Calculated properties

strontium orthostannate (Cmce), chlorine at the oxygen position, 8f site at (0, 0.16, 0.05), most favorable growth conditions for the defect by r2SCAN with HSE06 band edges => formation energy with Fermi level in mid gap 0.79 eV
Sr2Zr3O8 (C2/m), Ni on Zr's site, site 4h at 0 0.26 0.5, in the growth that favours it most by r2SCAN with HSE06 band edges (remark: further charges may be stable) => formation energy with Fermi level in mid gap 0.88 eV